According to r2SCAN+D4, the point defect O_Cl (site 3 of 3) in Cs5RbCl6 (P-3m1) (1 out of 18) has a total magnetic moment per cell of 1 μB and a maximum spin magnetic moment on a single atom of 0.963 μB.
At the DFT (PBE) level, the point defect V_Mo^0 in ordered Mo0.5W0.5O3 (P4mm) (cell size N_atoms = 32) (remark: doubtful: the moment doesn't fit the electron count, so bands are partly filled on this k-mesh) shows a total magnetic moment per cell of 0.893 μB and a maximum spin magnetic moment on a single atom of 0.126 μB.
According to DFT (r2SCAN), the point defect Pd_Ru in RuCo3GeSi3 (R3) (1 out of 4) has a total magnetic moment per cell of 5.695 μB and a maximum spin magnetic moment on a single atom of 0.798 μB.
At the DFT (PBEsol) level, the point defect F_i^0 in ordered Mg0.5Cd0.25Zn0.25O (P4/mmm) (cell size N_atoms = 32) (remark: doubtful) shows a total magnetic moment per cell of 0.297 μB and a maximum spin magnetic moment on a single atom of 0.105 μB.